Formula  Case  Method  Remark  Parent-crystal energy at the film's strain, referenced to the bulk monoclinic P21/c phase at zero strain [meV per cation]
a free-standing (001) film of 6 cation layers cut from tetragonal (P42/nmc) ZrO2  indexed on a 3.6 × 3.6 × 5.2 Å cell, at +3% biaxial strain, bare, held to its symmetry  r2SCAN on r2SCAN+rVV10 geometries  not checked against measurements  170.8
a free-standing (110) film of 8 cation layers cut from polar orthorhombic (Pca21) HfO2  polar axis c, at -3% biaxial strain, bare  PBEsol on r2SCAN+rVV10 geometries  not checked against measurements  148.1